First-principles data

DFT (r2SCAN) predicts that SmPdGa3 (I-4m2, no. 119) has a net magnetic moment of 1.2 μB/atom.

DFT-PBEsol predicts that MgCu6O7 (C2/m, no. 12) has a net magnetic moment of 0.1 μB/atom.

WC predicts that FePdNi (Imm2) (-3% uniaxial strain along [010]) has a net magnetic moment of 1.3 μB/atom.

TPSS gives stannite-type Cu2CoSiS4 (at 10 GPa) a net magnetic moment of 0.0 μB/atom.

DFT (r2SCAN) predicts that CoNiSnO4 (Imma) has a net magnetic moment of 0.1 μB/atom.

DFT (r2SCAN) gives TaNbCo4 (P-6m2) (spins ferromagnetic) (remark: doubtful) a net magnetic moment of 0.8 μB/atom.

optB86b-vdW gives a sheet of VSnSe4 (+1.5% biaxial strain in its plane) a net magnetic moment of 0.1 μB/atom.

PBE+U predicts that Cr2SnO5 (Cmc21, no. 36) has a net magnetic moment of 0.8 μB/atom.

DFT-PBE gives VFeN2 (P-4m2, no. 115) (-3% uniaxial strain along [100]) a net magnetic moment of 0.1 μB/atom.

hybrid DFT (HSE06) gives NiAs-type chromium monotelluride (-1% uniaxial strain along [11-20]) a net magnetic moment of 2.0 μB/atom. In the lab, unstrained CrTe (P63/mmc) shows a saturation moment per atom of 1.2 μB.

DFT (r2SCAN) predicts that Ca2FeAlO5 (Ima2) has a net magnetic moment of 0.0 μB/atom.

DFT-PBEsol gives Co2PdNi (Cmmm, no. 65) a net magnetic moment of 1.1 μB/atom.

DFT (r2SCAN) predicts that Nd2FeScO6 (P4/mmm) (on the lattice of La2FeScO6) has a net magnetic moment of 1.0 μB/atom.

DFT (r2SCAN) gives Cu2MnN2 (P-3m1) a net magnetic moment of 0.6 μB/atom.

DFT-PBE gives C14 Laves phase NbFe2 (P63/mmc) (remark: doubtful) a net magnetic moment of 0.8 μB/atom.

DFT (r2SCAN) predicts that calcite-type manganese carbonate (+2% biaxial strain in the (10-10) plane, other dimensions held) has a net magnetic moment of 0.0 μB/atom.

PW91 gives Fe5Si3 (P63/mcm) (+1% biaxial strain in the (0001) plane) a net magnetic moment of 0.9 μB/atom. When unstrained Fe5Si3 (D8_8 (Mn5Si3 type), P63/mcm) is measured, the saturation moment per atom is 0.606 μB (0 K).

DFT-PBE gives MnFe2Pd2Ni7 (Pmm2, no. 25) (+1.6% uniaxial strain along [010], other dimensions held) a net magnetic moment of 1.2 μB/atom.

LDA (VWN)+U predicts that BaFe2ZrO6 (R3, no. 146) has a net magnetic moment of 0.0 μB/atom.

hybrid DFT (HSE06) predicts that a sheet of NiCl2 has a net magnetic moment of 0.7 μB/atom.

DFT (r2SCAN) predicts that Cu3Fe (Fm-3m, no. 225) (on the lattice of Ni3Fe) has a net magnetic moment of 0.8 μB/atom.

DFT-PBE predicts that Sc3Ni9Ga4 (Pm-3m, no. 221) has a net magnetic moment of 0.0 μB/atom.

PBE+U predicts that Cd3Mn3B4O12 (R3) has a net magnetic moment of 0.2 μB/atom.

DFT (r2SCAN) gives MnVP2 (P-3m1, no. 164) a net magnetic moment of 0.4 μB/atom.